DFT results

Q: What does r²SCAN give for the ordered LiCd0.5Zn0.5P(0001) surface (R3m, no. 160) (remark: may be polar)?
A: The surface energy σ is 0.7 J m⁻².

Task: estimate the HSE result for Ga7Ag8SbO16 (R-3m, no. 166).
Answer: formation energy -1.2 eV/atom